Simulation summary

We ran HSE06+D3(BJ) on Ga7AlS8 [P3m1] and found that its calculated bandgap energy is 2.00 eV.
When SrGaB2S2O4 [P-1] is calculated with HSE06, the average volume per atom is 13.8 Å³ per atom.
We ran PBEsol on BaSrCu3O5 [Amm2] and found that its formation energy per atom is -1.49 eV per atom.
When Hf4Si3Ge [Pmm2] is calculated with optB88-vdW, the N(E) within ~0.2 eV of E_F is 0.345 states/eV per atom.
When LaGa2 [P6/mmm] is calculated with vdW-DF2, the calculated bandgap energy is 0.00 eV. Experiment gives it a band gap of 0 eV (a metal, no gap).
When Hf2TiS2Se4 [P3m1] is calculated with rVV10, the formation energy per atom is -1.34 eV per atom.
When Cs2SrCdCl6 [Fm-3m] (+0.8% biaxial strain in the (110) plane) is calculated with HSE06, the calculated bandgap energy is 5.51 eV.
We ran vdW-DF-cx on PtPd2Zn [Pmmm] (on the lattice of PtPd2Al) and found that its calculated bandgap energy is 0.00 eV.